- AlN (space group Fm3̄m), -0.75% axial strain in the [001] direction: HSE average electron effective mass 0.38 m₀
- YAlTa2O8 (space group I-4): mBEEF average electron effective mass 1.30 m₀
- KLi₂ICl₂ (space group I4̄2m): HSE average electron effective mass 0.41 m₀
- C₂₂H₁₂S₂ (space group P2₁), +4.5% shear, axes [010] and [100]: PBEsol+D3 (remark: doubtful: the cells may differ in a second way, such as a distortion that only some of them made, so their differences needn't come from the stated change) average electron effective mass 2.05 m₀
- C10H8P3O6V (space group C2): r2SCAN+D3(BJ) (remark: doubtful) average electron effective mass 3.77 m₀
- YAg₂NaCl₆ (space group R3): r²SCAN average electron effective mass 0.45 m₀
- C₂₆H₈I₂F₁₄N₂O₄ (space group P1̄): optB88-vdW (remark: doubtful) average electron effective mass 3.48 m₀
- N (space group P-1), at 1 GPa: PBEsol+D3 average electron effective mass 1.19 m₀
- C₁₂H₁₂Cl₄N₂Pt (space group P1̄): rVV10 average electron effective mass 0.92 m₀
- 2H-CuAlO2 (space group P63/mmc), +0.8% uniaxial strain along [11-20]: vdW-DF-C09 average electron effective mass 0.66 m₀
- SnPb₄Se₂Te₃ (space group R3̄m): optPBE-vdW (remark: doubtful) average electron effective mass 0.17 m₀
- Sn₂H₂Cl₄ (space group P2₁/c): rVV10 average electron effective mass 1.38 m₀
- Sr₄Ba₂N₃H₃ (space group C2/m), +1.5% biaxial strain parallel to (010): GGA-PBEsol average electron effective mass 0.56 m₀
- ordered Al₀.₅Ga₀.₅S (space group Cm), cell parameters taken from AlGaSe₂: TASK (remark: doubtful) average electron effective mass 0.58 m₀
- half-Heusler PtTiGe, uniaxially strained by +1.5% along [110], zero transverse strain: rSCAN (remark: doubtful) average electron effective mass 0.57 m₀
- Ag2HgBr2I2 (space group P1): r²SCAN average electron effective mass 0.28 m₀
- CH3Cl3Sn (space group Pnma), at 4 GPa: rVV10 average electron effective mass 0.63 m₀
- TiBa₃O₅ (space group P4̄3m): OFR2 average electron effective mass 0.44 m₀
- ordered PbMg₀.₅Zn₀.₅Se₂ (space group Pm): DFT-LDA average electron effective mass 0.55 m₀
- NbAlO₄ (space group P2/c): GGA-PBEsol average electron effective mass 1.34 m₀
- Ge3SiC4 (space group P-6m2), -2% uniaxial strain along [11-20]: rev-vdW-DF2 average electron effective mass 0.37 m₀
- fergusonite TaLuO₄ (space group C2/c): GGA-PBEsol average electron effective mass 1.52 m₀
- Bi₂Sc₂Sb₂Te₉ (space group Cm), at 4 GPa: rev-vdW-DF2 (remark: doubtful: the gap is so narrow that the bands may be inverted) average electron effective mass 0.75 m₀
- Li₂GeF₆ (space group P321): SCAN average electron effective mass 0.82 m₀